Computed values

HSE06 run on Ga2Al2TeSe5 (space group P1) finished: average distance between Te and its 2 nearest neighbours = 2.635 Å
PBEsol run on Sn₂Ge₂Te₇Se (space group P1) finished: average distance between Te and its 2 nearest neighbours = 2.704 Å